Simulation summary

We ran rev-vdW-DF2 on Cd substituting for Pd (next to 6 Al and 7 Pd) in Pd5Al3 (space group Pbam) (1 in 20) and found that its density of states within about 0.4 eV of the Fermi energy is 0.349 states/eV per atom.
When NaGeP (space group P63mc) is calculated with DFT-PBEsol, the average volume per atom is 21.4 Å³ per atom.
When the Hf-Nb-Mn-Co compound HfNbMnCo (space group F-43m) is calculated with DFT-PBEsol, the total magnetic moment per atom is 0.26 μB per atom.
We ran DFT (r2SCAN) on Sb_Ru in sodium barium ruthenium oxide NaBa3Ru2O9 (space group P63/mmc) (sublattice concentration 1/4) (remark: not the ground state; doubtful) and found that its total magnetization of the cell is 7 μ_B.
We ran MGGAC on a sheet of ScBi2SbTe6 (space group Pm) (1 layer) (remark: doubtful) and found that its E_vac − E_CBM is 4.44 eV.
We ran HSE12 on the (0 0 1) surface of BaAg2GeS4 (space group I222) (8.0 Å thick) and found that its E_vac − E_CBM is 3.04 eV.
When Ca_Sr (9-fold site) in strontium copper oxide Sr3Cu2O7 (space group I4/mmm) (sublattice concentration 1/12) is calculated with hybrid DFT (HSE06), the energy of substitution is 0.00 eV.
We ran hybrid DFT (HSE06) on the (1 0 0) surface of Ga5N2P3 (space group Imm2) (5.4 Å thick) and found that its ionization potential (IP) is 5.70 eV.
When La_Ba in barium hafnium sulfide BaHfS3 (space group R-3c) (sublattice concentration 1/6) is calculated with r2SCAN+SOC, the calculated maximum bandgap in the neighbourhood of the Fermi energy is 1.497 eV and the calculated HOMO-LUMO gap is 0.000 eV.
We ran DFT (LDA) on Ta_Zr in HfZrSbAs (space group P63mc) (sublattice concentration 1/8) and found that its density of states within about 0.4 eV of the Fermi energy is 0.309 states/eV per atom.
We ran r2SCAN+D4 on the (0 1 0) surface of lutetium bismuth oxide LuBiO4 (space group C2/c) (5.5 Å thick) and found that its surface energy σ is 1.54 J/m2.
We ran DFT-PBEsol on Co_Al in chalcopyrite AgAlSe2 (space group I-42d) (25% Co substitution) and found that its maximum atom-resolved spin moment is 1.651 μ_B.